Computed values

Calculations on trigonal TaMoS3Te [P3m1, #156] with rVV10 yield a bulk modulus of 44 GPa.
With DD-r2SCANH, we obtain for monoclinic K3RbGe2As4 [Cm, #8] (+2% strain along [100], no Poisson relaxation) a calculated smallest direct gap of 2.178 eV.
With rVV10, we obtain for monoclinic Tl3TeCl [C2/m, #12] (remark: without LO-TO splitting) a highest zone-center phonon frequency of 128 cm-1.
With DFT-PBEsol, we obtain for orthorhombic LiRhF4 [Cmmm, #65] a lowest optical phonon at the zone centre (negative if imaginary) of 61.53 cm⁻¹.